First-principles data

r2SCAN+rVV10 run on α-cristobalite SiO2(101) surface with 4.9 single silanol groups/nm², reaction O-AlEt2* + N2O → O-AlEt(OEt)* + N2 (oxidant's insertion; following O-H* + AlEt3 → O-AlEt2* + C2H6; the grafted Al is bonded to one O and one OH of the surface), 1.63 nm² cell (remark: not checked against measurements) finished: adsorption energy before reaction (negative if bound) = -0.28 eV, reaction energy (from the separated reactants to the separated products) = -3.88 eV, reaction energy (from the separated reactants to the separated products, at the best site found) = -3.97 eV, reaction energy (from the separated reactants to the adsorbed products, before desorption) = -4.02 eV, desorption energy of the gaseous product = 0.15 eV